DFT results

| Crystal | Space group | Case | Theory | Result |
|---|---|---|---|---|
| Nb3Cu5 | P4/mmm | - | PBEsol | density of electronic states g(E) within roughly 0.2 eV on either side of the Fermi level 0.746 states/eV per atom |
| Zr6CuBi2 | P-62m | - | LAK | density of electronic states g(E) within roughly 0.2 eV on either side of the Fermi level 0.691 states/eV per atom |
| Sc5CoGa4 | P4/mmm | -3% biaxial strain in the (001) plane, other dimensions held | LDA (VWN) | density of electronic states g(E) within roughly 0.2 eV on either side of the Fermi level 0.465 states/eV per atom; electron spin polarization in an energy window around EF -0.41 %; largest local magnetic moment (spin contribution) 0.559 μB |
| PdZnO2 | R-3m | +5.4% shear strain between [1-100] and [0001] | LDA | density of electronic states g(E) within roughly 0.2 eV on either side of the Fermi level 0.687 states/eV per atom; mean Fermi velocity ⟨vF⟩ 3.706 10⁵ m/s |
| Mn2Rh3Sb | P-3m1 | +3% biaxial strain in the (0001) plane | mBEEF | density of electronic states g(E) within roughly 0.2 eV on either side of the Fermi level 0.307 states/eV per atom; electron spin polarization in an energy window around EF 73.38 %; largest local magnetic moment (spin contribution) 4.092 μB |
| MoRh8 | I4/mmm | - | MS-PBEl | density of electronic states g(E) within roughly 0.2 eV on either side of the Fermi level 0.920 states/eV per atom |
| TaAg2Cu | P4/mmm | - | PBEsol | density of electronic states g(E) within roughly 0.2 eV on either side of the Fermi level 0.543 states/eV per atom; mean Fermi velocity ⟨vF⟩ 5.478 10⁵ m/s |
| CrRu3 | Pm-3m | +2.4% uniaxial strain along [001] | LDA | density of electronic states g(E) within roughly 0.2 eV on either side of the Fermi level 1.106 states/eV per atom; mean Fermi velocity ⟨vF⟩ 4.244 10⁵ m/s |
| 4H-Ag | P63/mmc | -2% uniaxial strain along [0001] | r²SCAN | density of electronic states g(E) within roughly 0.2 eV on either side of the Fermi level 0.265 states/eV per atom; mean Fermi velocity ⟨vF⟩ 14.27 10⁵ m/s |
| NiAg4Cu3 | C2/m | on the lattice of Ag4PtCu3 | r²SCAN | density of electronic states g(E) within roughly 0.2 eV on either side of the Fermi level 0.312 states/eV per atom; largest local magnetic moment (spin contribution) 0.000 μB |
| Co2Pt2Ni3 | C2/m | +2.4% uniaxial strain along [010], other dimensions held | HSE03 | density of electronic states g(E) within roughly 0.2 eV on either side of the Fermi level 0.353 states/eV per atom; electron spin polarization in an energy window around EF -37.88 %; largest local magnetic moment (spin contribution) 2.330 μB; E(ε) − E(0) 8.635 meV atom⁻¹; applied uniaxial stress (σ > 0 for tension) 0.837 GPa |
| BaPbTa2O6 | P4/mmm | - | PBEsol | density of electronic states g(E) within roughly 0.2 eV on either side of the Fermi level 0.336 states/eV per atom |